Compound	System	Theory	Remark	Result
AlN (aluminum nitride)	yttrium dopant on an aluminum site (Y_Al), uncharged defects at 1E20/cm3, mean over crystal directions	HSE06 (partly with r2SCAN force constants) + T-matrix and Boltzmann transport	the same calculation in r2SCAN missed its lab check	phononic thermal conductivity k_ph at 200 K 183 W/(m·K); phononic thermal conductivity k_ph at 400 K 106 W/(m·K); phononic thermal conductivity k_ph at 600 K 76.1 W/(m·K)
reaction Ru(EtCp)2(g) + 4 chd(g) → Ru(s) + 19/3 C6H6(g) + 6 H2(g)	chd: 1,3-cyclohexadiene	ωB97M(2) with measured sublimation enthalpies	the same calculation in ωB97M-V missed its lab check	Δ_rH(298 K) 0.42 eV
a 6-atom Ag cluster on Mo(110)	unreacted with the surface	RPBE	the same calculation in r2SCAN+rVV10 missed its lab check	energy of the heaped or upright form less the flat-lying form 0.75 eV
gaseous HfFCl	name: chlorofluorohafnium	binary-encounter-Bethe (BEB) theory on Hartree-Fock orbitals with an ωB97M-V threshold	not checked against measurements; Hartree-Fock's electronic state may differ from DFT's	total ionisation cross section σ_ion for 10 eV electrons 0.557 Å²; total ionisation cross section σ_ion for 12 eV electrons 1.09 Å²; total ionisation cross section σ_ion for 15 eV electrons 2.13 Å²; total ionisation cross section σ_ion for 20 eV electrons 4.01 Å²; total ionisation cross section σ_ion for 30 eV electrons 6.41 Å²; total ionisation cross section σ_ion for 50 eV electrons 8.15 Å²
a free-standing (111) film of 5 cation layers cut from polar orthorhombic (Pca21) Hf0.5Zr0.5O2	polar axis c, Hf and Zr in alternate planes, with 1 H2O taken up on each face and 1 × (H⁺ taken off on the positive face and H⁺ added on the negative face) per 45 Å² cell	r2SCAN+rVV10	not checked against measurements	separation of cation layers 1 and 2 (layer 1 at the face with positive polarization charge) 2.959 Å; separation of cation layers 2 and 3 (layer 1 at the face with positive polarization charge) 2.940 Å; separation of cation layers 3 and 4 (layer 1 at the face with positive polarization charge) 2.946 Å; separation of cation layers 4 and 5 (layer 1 at the face with positive polarization charge) 2.943 Å
layered hexagonal (held flat) GaN with Y on 33.3% of the cation sites	clamped to the wurtzite phase's (0001) plane at -2% biaxial strain, one quasi-random Ga32Y16N48 cell	DFT (PBEsol)	not checked against measurements	unit-cell parameter a 3.329 Å; lattice parameter c 5.607 Å
Zn substituting for one Ni atom at a depth of 1.6 Å in Ni/Si-terminated NiSi(010)	c > a > b cell setting	rev-vdW-DF2	metastable, as a structure with a displaced host atom lies lower	Zn height above the topmost atoms of the clean surface -1.48 Å; Zn displacement from the ideal lattice site 0.19 Å; Zn–Si nearest-neighbour distance 2.42 Å; Zn–Ni nearest-neighbour distance 2.51 Å; Bader effective charge of Zn 0.06 e; greatest distance moved by a host atom 0.35 Å
clean Si(111)-2×2 with adatoms	band of the antisymmetric Sn-H stretch of SnH3 bonded to Si (2 modes per cell) at the reacting site after the step SnH4(g) → SnH3* + H* (at an adatom and the nearest rest atom (bare Si and bare Si)), A_cell = 1.5 nm²	rev-vdW-DF2	the product may have lower forms	average length of the stretching bonds 1.727 Å